Simulation summary

formula & case & functional & hole effective mass m$_h$* harmonically averaged over directions [m0] & E$_{strain}$ [meV/atom] & uniaxial tensile stress (negative in compression) [GPa] \\
\hline
paratellurite (TeO$_2$) & uniaxial [110] strain of -3.6% & WC & 1.799 & 7.683 & -4.960 \\